Simulation summary

Q: What does PBEsol give for manganese at a substitutional site (MnRu) in hcp ruthenium?
A: The local magnetic moment on the solute atom is 0.5 μB and the total magnetization change on defect formation is 0.4 μB.

Task: estimate the PBEsol result for Rh on Co's site in hcp Co [P63/mmc].
Answer: local magnetic moment on the solute atom 0.6 μB and total magnetization change on defect formation -0.8 μB

Task: estimate the PBEsol result for the copper–vacancy complex (CuTi–VTi) in α-titanium (at the energy minimum of the migration path).
Answer: local magnetic moment on the solute atom 0.0 μB and total magnetization change on defect formation 0.0 μB

Task: estimate the PBEsol result for gold at a substitutional site (AuNi) in nickel [Fm$\bar{3}$m].
Answer: local magnetic moment on the solute atom 0.0 μB and total magnetization change on defect formation -1.1 μB